First-principles data

Q: What does PW6B95-D3(BJ)//ωB97X-D3(BJ) give for the gas-phase oxygen atom transfer (OAT) reaction of RuO₄ with CO forming RuO₃ and CO₂ (remark: the same calculation in ωB97M-V missed its lab check on activation energies; spin-contaminated; a far lower saddle may exist)?
A: The ΔH‡ (298 K, singlet path, vs. separated reactants) is 95.2 kJ mol⁻¹.

Q: What does PBEsol ΔSCF on r2SCAN+rVV10 geometries give for a Br atom (bonded to Hf; one of 4 alike) of intact adsorbed HfBr4 on Si0.5Ge0.5(100)-(2×1), with one H on each dimer atom (coverage 0.82 per nm²) (remark: its lab check passed, but had no case like this; one random arrangement of the alloy)?
A: The EB(Br 3d5/2) (adsorbate-free surface E_vac = 0, calibrated to one experimental line) is 74.38 eV.

Task: estimate the r2SCAN ΔSCF on r2SCAN+rVV10 geometries result for an F atom (bonded to Si; one of 2 alike) of intact adsorbed SiF2 on clean Ir(111) surface (adsorbate coverage of 0.98 per nm²) (remark: not checked against measurements).
Answer: F 1s XPS chemical shift referenced to F bonded to Si in the free SiF₂ molecule after addition of the adsorbate-free surface's work function -2.66 eV, ΔBE_initial(F 1s) vs. F bonded to Si in SiF₂(g), with Φ of the adsorbate-free surface added -0.14 eV and electronic relaxation part of the work-function-corrected fluorine 1s XPS shift vs. F attached to Si in SiF₂ vapour (Φ of the adsorbate-free surface added) -2.52 eV

Q: What does a mean-field microkinetic model on r2SCAN+rVV10//rev-vdW-DF2 (worse than guessing on published processes) give for Mo thermal ALD on Mo(321) with MoO₂Cl₂ as the precursor and HCOOH as the co-reactant (doses: 10 Pa for 2 s then 100 Pa for 10 s, with 5 s purges) (remark: this model missed its lab check; every site acts as a step edge in the model; saturation is unsure, as dense layers rebuild the surface; no growth of Mo, with solid MoO2 favoured; that may be false, as this functional puts deposition too far uphill)?
A: The net Mo atom uptake per ALD cycle at 100 °C is 0.00 atoms/nm², the net Mo atom uptake per ALD cycle at 300 °C is 0.00 atoms/nm² and the net Mo atom uptake per ALD cycle at 400 °C is 0.00 atoms/nm².

Q: What does HSE06 give for interstitial Ti in rhombohedral YOF (space group R-3m) (remark: a lower state may be missing; a further charge may be stable; this method missed its lab check)?
A: The maximum stable charge state is 4 e and the lowest stable charge state is 0.00 e.

Q: What does rev-vdW-DF2 give for adsorbed AlCl₃ on a bare β-Mo₂N (001) surface (intact molecule, surface coverage 0.69 nm^-2) (remark: the surface is metastable, as it has a lower form)?
A: The length of the shortest adsorbate-to-surface Al-Mo bond is 2.68 Å.

Task: estimate the rev-vdW-DF2//r2SCAN+rVV10 result for the reaction O-H* + O-HfCl3* → (O)2HfCl2* + HCl (later ligand exchange; following O-H* + HfCl4 → O-HfCl3* + HCl; the grafted Hf is bonded to two O and one OH of the surface) on hydroxylated monoclinic ZrO₂(1̄11) surface with a bridging OH density of 4.5 nm⁻² (in-plane supercell area 1.33 nm²) (remark: not checked against measurements).
Answer: reaction energy with products at infinite separation 2.00 eV, reaction energy to separated products at the most favorable site found 1.74 eV, energy change of reaction up to the adsorbed products 1.41 eV and energy required to desorb the gaseous product 0.58 eV

Q: What does r2SCAN+rVV10 give for MoOCl₄ adsorbed on the α-cristobalite SiO₂ (101) surface with 2.4 OSiMe3 nm⁻² and 2.4 OH nm⁻² (intact molecule, surface coverage 0.61 nm^-2) (remark: one of several forms of this termination)?
A: The Q_Bader(adsorbate), net is -0.02 e and the vacuum level shift ΔE_vac due to adsorption is 0.18 eV.

Q: What does LDA give for polar orthorhombic (Pca21) Hf0.5Zr0.5O2 with Al on 6.25% of the cation sites, Ce on 3.12% of the cation sites and compensating vacancies on 1.56% of the O sites (stress-free, one quasi-random Zr15Hf14Al2CeO63 cell, uniform polarization reversal with the polar and spacer layers swapping roles) (remark: not checked against measurements)?
A: The energy barrier to polarisation reversal, ΔEb is 40.7 meV per formula unit, the reaction energy of polarization switching, E_final − E_initial, without dopant rearrangement is 14.1 meV per formula unit and the spontaneous polarization Ps (half the switched charge along c) is 49.2 μC/cm².

Q: What does r2SCAN+rVV10 give for trihydrido(trimethylamine)aluminium adsorbed on bare Ru(0001) (1.01 nm² cell)?
A: The nearest-neighbor distance from the molecule's Al to surface Ru is 2.42 Å, the nearest-neighbor distance from the molecule's H to surface Ru is 1.69 Å, the relative lengthening of the molecule's most elongated Al-H bond upon adsorption is 16 % and the net charge of the adsorbed molecule by Bader charge analysis is 0.85 e.

Q: What does a collision-limit estimate on ωB97M(2)//PBE0-D3(BJ) give for the gas-phase reaction AsH2(NEtMe) → AsH2 + NEtMe (remark: not checked against measurements)?
A: The log10 k∞ (s⁻¹), upper bound, 200 °C is -6.3, the log10 k∞ (s⁻¹), upper bound, 300 °C is -2.0 and the log10 k∞ (s⁻¹), upper bound, 400 °C is 1.1.

Task: estimate the r2SCAN+rVV10//rev-vdW-DF2 result for atomic C adlayer on Si/Ti-terminated Ti₅Si₃(0001) (slab cell with a surface area of 1.44 nm²) (remark: not checked against measurements; the surface itself rearranges; lies above a mixture of thinner and denser layers in rev-vdW-DF2; run without spin, with rev-vdW-DF2's change with spin added; the program warned about an electronic state).
Answer: average formation energy per adsorbate with respect to CH₄ and H₂ gases, 12.5 adsorbates/nm² 1.46 eV